DFT results

[r2SCAN linear response, mean field] Fe4Ac3LaO12 (space group No. 229): mean-field Néel temperature T_N from linear-response theory = 1055 K
[r2SCAN+rVV10] InBiPbTe4 (space group No. 156): net spin moment = 0.0 μB/atom
[r2SCAN] Sr2Sb2O2S3 (space group No. 2): volume = 23 Å3/atom
[HSE06] NaSi2N3 (space group No. 36): calculated lowest direct bandgap = 5.83 eV
[r2SCANh] CrCuO4 (space group No. 63): site magnetic moment (max.) = 0.74 Bohr magnetons, saturation magnetization = 0.00 T, energy change from FM to the most stable non-FM ordering = -2 meV per magnetic atom
[PBEsol, Reuss's bound at 300 K] Rh8Ni12V3B6 (space group No. 225): PBEsol Reuss bulk modulus K_R at 300 K = 258 GPa
[r2SCAN+rVV10] LuAgSe2 (space group P-3m1): calculated density = 7.97 g/cc, signed distance to the hull of all other phases (positive above) = 4 meV per atom, cohesive energy = 4.62 eV per atom [experiment: LuAgSe2 (orthorhombic, AgErSe2 type, P212121): density = 7.64 g/cm³ (X-ray density)]
[HSE06] FeLiO2 (space group No. 122): E_form = -1.9 eV per atom [experiment: FeLiO2 (cubic, Fm-3m): formation enthalpy = -769 kJ/mol, or -1.993 eV/atom (298 K)]
[PBE] PtCaTe (space group No. 216): E_form = -1.0 eV per atom
[r2SCAN+U] CrAlBi2O6 (space group No. 14): site magnetic moment (max.) = 2.43 Bohr magnetons, saturation magnetization = 0.00 T, energy change from FM to the most stable non-FM ordering = -1 meV per magnetic atom
[PBE] Cs2Te (space group No. 225): calculated density = 3.58 g/cc, signed distance to the hull of all other phases (positive above) = -165 meV per atom, cohesive energy = 2.32 eV per atom [experiment: Cs2Te (Pnma): density = 4.3 g/cm³ (pycnometric)]
[r2SCAN] Gd2OsO7 (space group Cmcm): volume = 16 Å3/atom
[r2SCAN+rVV10] BiAgNa2 (space group No. 67): volume = 28 Å3/atom
[r2SCAN] Ru2OsIr (space group Pmm2): calculated density = 17.60 g/cc, signed distance to the hull of all other phases (positive above) = 6 meV per atom, cohesive energy = 6.99 eV per atom, DOS at the Fermi level = 0.74 per eV per atom
[r2SCAN] TlBa2TeO6 (space group R-3): volume = 16 Å3/atom
[HSE06] Ca2BaCl6 (space group No. 15): calculated E_g = 6.3 eV
[PBEsol] Mg3TeSe2 (space group No. 160), compare: mixture: volume V from the PBE functional revised for solids (PBEsol) = 28.42 Å3/atom, energy of formation ΔE_f (GGA-PBEsol) = -1.067 eV per atom
[PBE0] LuLiO2 (space group No. 59): E_form = -3.0 eV per atom
[r2SCAN] BiBeHf (space group No. 166): bulk elastic modulus = 41 GPa
[PBE] PdIrF7 (space group Imma): site magnetic moment (max.) = 0.88 Bohr magnetons, saturation magnetization = 0.00 T, magnitude of the spin polarisation P at the Fermi energy = 100 %, energy change from FM to the most stable non-FM ordering = -10 meV per magnetic atom
[r2SCAN] Ga2PdGd (space group No. 63): site magnetic moment (max.) = 7.11 Bohr magnetons, saturation magnetization = 1.15 T, magnitude of the spin polarisation P at the Fermi energy = 30 %, energy change from FM to the most stable non-FM ordering = 3 meV per magnetic atom
[r2SCAN] MgMn2SbO6 (space group P1): site magnetic moment (max.) = 4.05 Bohr magnetons, saturation magnetization = 0.11 T
[r2SCAN] Ir2AcEr6Po2 (space group No. 44) (remark: 4f moments left out): net spin moment = 0.0 μB/atom
[r2SCAN] K2TlCl3 (space group Cmcm): electronic contribution to the dielectric constant from r2SCAN = 3.01